First-principles data

PbS₂, (010) slab, about 10 Å thick by rMS-RPBEl -> theoretical bandgap energy 0.94 eV
Na₂MnP₂O₇ (space group P1̄) by GGA-PBEsol -> highest spin moment of any atom 4.299 μ_B
PuOCl (100) surface (space group P4/nmm), 3.9 Å film by HSE (remark: doubtful: it includes the strain energy of another functional's geometry) -> E_surf 0.28 J/m^2
VH4O2Cl2 (space group C2/m) by MS-B86bl (remark: not the ground state; doubtful: it relaxed to a cell whose proportions differ from the given one's by over 8%) -> average volume per atom 14.4 A^3/atom
CoCrO4 (space group Cmcm) by HSE12s -> net magnetic moment μ 0.50 Bohr magnetons per atom
Rh₄Ni (space group R3̄m) by r²SCAN -> incompressibility 262 GPa
MgSb₂F₈, V_Sb⁰ defect in a sheet, 33-atom cell by r²SCAN -> separation of the outermost nuclei along the surface normal 3.518 Å, average outward movement of the atoms coordinating the defect site 0.105 Å, largest displacement of a host atom 1.717 Å
Mn₃Fe₅ (112̄0) surface (space group R3̄m), 6.1 Å film by r²SCAN (remark: doubtful) -> E_vac − EF 3.95 eV